First-principles data

Crystal & Space group & Theory & Remark & Energy of formation [eV per atom] \\
\hline
Al2GaO6Sc & Cm & DFT (r2SCAN) & doubtful: it includes the strain energy of another functional's geometry & -3.01 \\
Nd2NiSn3 & P6/mmm & DFT-PBE & - & -0.57 \\